DFT results

crystal, symmetry, case, method, remark, γ_surf [J m-2]
PdNi2InSb, "P3m1, #156", "(11-20) slab, 8.4 Å thin film", r2SCAN, -, 1.1
MgSc3In, "Cmcm, #63", "(001) slab, 7.0 Å thin film", vdW-DF-cx, doubtful: it includes the strain energy of another functional's geometry, 1.4
RuCuGa2, "P4/mmm, #123", "(110) slab, 8.8 Å thin film", TM, doubtful: it includes the strain energy of another functional's geometry, 1.6
alpha-cesium perrhenate, "I41/amd, #141", "(001) slab, 11.0 Å thin film", r2SCAN, -, 0.1
SrSeO4 (strontium selenate), "I41/a, #88", "(001) slab, 9.1 Å thin film", HSE03, doubtful: it includes the strain energy of another functional's geometry, 0.4
Fr2MoOCl5, "I4mm, #107", "(100) slab, 3.6 Å thin film", PBEsol, -, 0.1
Nb3W2Mo, "P4mm, #99", "(110) slab, 6.8 Å thin film", PET-OMAD-S (machine-learned potential), -, 2.8
In5PAs4, I4/mmm, "(001) surface, 14.0 Å film", MACE-MPA-0 (machine-learned potential), -, 0.3
L10 AuCu, P4/mmm, "(101) surface, 6.6 Å film", EAM (force field), -, 1.3
Te (tellurium), "Pm-3m, #221", "(001) slab, 9.5 Å thin film", WC, doubtful: it includes the strain energy of another functional's geometry, 0.2
Ti2ZnN, "Cmcm, #63", "(001) slab, 6.2 Å thin film", rVV10, doubtful: it includes the strain energy of another functional's geometry, 1.8
SrMoF6, Fm-3m, "(001) surface, 13.0 Å film", MACE-MPA-0 (machine-learned potential), -, 0.3